Calculated properties

r²SCAN run on non-crystalline In-Zn oxide of metal composition In:Zn = 1:5, Zn atom (bonded to 4 O; 3.69 Å from the defect) at an O vacancy (charge 0; the missing O was bonded to 1 In and 3 Zn; nearest metals Zn at 1.3 Å, Zn at 1.5 Å, Zn at 2.1 Å, In at 2.6 Å and In at 3.4 Å) (remark: such values missed their lab check; a learned potential made the glass; includes a lasting rearrangement of the glass) finished: ⁶⁷Zn quadrupolar coupling constant C_Q = 35.9 MHz, electric field gradient asymmetry parameter = 0.05
HSE06 on r2SCAN geometries run on amorphous In-Ga-Zn oxide (In:Ga:Zn = 2:3:1), Zn atom (bonded to 5 O at 1.94 to 2.42 Å), defect-free, quenched sample 3 (remark: such values missed their lab check; a learned potential made the glass) finished: ⁶⁷Zn quadrupolar coupling constant C_Q = 20.4 MHz
HSE06 on r2SCAN geometries run on non-crystalline Ga-Zn oxide of metal composition Ga:Zn = 1:1, Zn atom (bonded to 4 O at 1.89 to 2.01 Å), defect-free, quenched sample 4 (remark: such values missed their lab check; a learned potential made the glass) finished: ⁶⁷Zn quadrupolar coupling constant C_Q = -18.7 MHz
LAK on r2SCAN geometries run on non-crystalline Ga-Zn oxide of metal composition Ga:Zn = 1:5, Zn atom (bonded to 4 O; 3.90 Å from the defect) at an O vacancy (charge +2; the missing O was bonded to 4 Zn; nearest metals Zn at 2.1 Å, Zn at 2.6 Å, Zn at 2.7 Å, Zn at 2.8 Å and Zn at 3.4 Å) (remark: such values missed their lab check; a learned potential made the glass; the sign means little, as η is near 1) finished: ⁶⁷Zn quadrupolar coupling constant C_Q = -23.8 MHz
r²SCAN run on In-Ga-Zn oxide (amorphous, 1:3:6 metal atomic ratio), Zn atom (bonded to 5 O; 3.44 Å from the defect) at interstitial H (charge -1; as H on metal; nearest metals Zn at 1.6 Å, In at 2.2 Å, Zn at 2.6 Å, Ga at 2.7 Å and Ga at 3.1 Å) (remark: such values missed their lab check; a learned potential made the glass; usually not the lowest form at this charge; includes a lasting rearrangement of the glass) finished: ⁶⁷Zn quadrupolar coupling constant C_Q = 12.4 MHz, electric field gradient asymmetry parameter = 0.24
HSE06 on r2SCAN geometries run on In-Ga-Zn oxide (amorphous, 1:4:1 metal atomic ratio), Zn atom (bonded to 5 O; 3.61 Å from the defect) at an O vacancy (charge 0; the missing O was bonded to 2 Ga and 1 Zn; nearest metals Ga at 1.5 Å, Ga at 1.6 Å, Zn at 2.2 Å, Zn at 3.6 Å and Zn at 3.6 Å) (remark: such values missed their lab check; a learned potential made the glass) finished: ⁶⁷Zn quadrupolar coupling constant C_Q = 22.3 MHz
r²SCAN run on amorphous Ga-Zn oxide (Ga:Zn = 1:2), Zn atom (bonded to 4 O; to 5 O without the defect; 2.71 Å from the defect) at an O vacancy holding one H (charge -1; as H on metal; the missing O was bonded to 4 Zn; nearest metals Zn at 1.7 Å, Zn at 2.0 Å, Zn at 2.3 Å, Zn at 2.7 Å and Zn at 3.3 Å) (remark: such values missed their lab check; a learned potential made the glass; it may ionize in a larger cell; metals trap two of the electrons, and in HSE06 such forms are almost never as stable as charge +1; includes a lasting rearrangement of the glass) finished: ⁶⁷Zn quadrupolar coupling constant C_Q = 26.9 MHz, electric field gradient asymmetry parameter = 0.28
r²SCAN run on non-crystalline In-Zn oxide of metal composition In:Zn = 1:2, Zn atom (with a share of the trapped electrons; neighbours O at 1.99, 2.00 and 2.02 Å; nearest metal Zn at 2.48 Å; 1.78 Å from the defect) at an O vacancy (charge 0; the missing O was bonded to 4 Zn; nearest metals Zn at 1.6 Å, Zn at 1.7 Å, Zn at 1.8 Å, Zn at 2.4 Å and Zn at 3.4 Å) (remark: such values missed their lab check; a learned potential made the glass; the sign means little, as η is near 1) finished: ⁶⁷Zn quadrupolar coupling constant C_Q = -6.2 MHz, electric field gradient asymmetry parameter = 0.77